PtVO4 (I41md) | r2SCAN+U | density 8.29 g/cm³ | energy above competing phases -4 meV/atom